Simulation summary

When neutral V$_{\mathrm{Se}}$ in a sheet of TeSe$_2$ (supercell of 36 atoms) is calculated with PBEsol, the electron affinity is 4.80 eV.
When NiRu$_2$Si$_2$ (Pmma, No. 51) is calculated with MACE-MPA-0 (machine-learned potential), the volume is 13.7 Å³ per atom.
When neutral V$_{\mathrm{As}}$ (site 3 of 4) in In$_5$Ga$_3$As$_4$Sb$_4$ (P1, No. 1) (pure-element reservoirs, 32-atom supercell) is calculated with HSE06 (remark: doubtful: it includes the strain energy of another functional's geometry), the formation energy is 2.25 eV.
When the (100) surface of Li5CuO4 (P-1) (9.9 Å film) is calculated with HSE06, the surface energy is 0.58 J/m².
We ran r2SCAN+rVV10 on the (001) surface of WMo2O6 (P42/mnm) (16.2 Å film) and found that its work function is 3.79 eV.
When Ba2Sc2O5 (Pbam) is calculated with PBEsol, the calculated widest gap near the Fermi level is 2.778 eV and the calculated gap between filled and empty levels is 2.778 eV.
We ran HSE06 on the (010) face of CaMg$_5$Se$_6$ (C2/m, No. 12) (11.7 Å thick film) and found that its electron affinity is 3.77 eV.
When Sc$_{\mathrm{Ti}}$ in TiTaCr$_4$ (F$\bar{4}$3m, No. 216) (1/4 substitution) is calculated with AM05 (remark: doubtful: it includes the strain energy of another functional's geometry), the substitution energy is 0.70 eV.
When BaAgAl$_2$ (C2/m, No. 12) is calculated with r2SCAN, the bulk modulus is 45 GPa.
We ran HSE06 on the (010) surface of In4Bi (C2/m) (9.4 Å film) and found that its calculated band gap is 0.00 eV.
When Bi substituting for Se in PbSe2 (Pa-3) (1 in 16) is calculated with AM05, the calculated widest gap near the Fermi level is 0.281 eV and the calculated gap between filled and empty levels is 0.000 eV.
When C$_{\mathrm{O}}$ (4-fold site) in orthorhombic perovskite YGaO$_3$ (1/24 substitution) is calculated with r2SCAN, the substitution energy is 8.56 eV.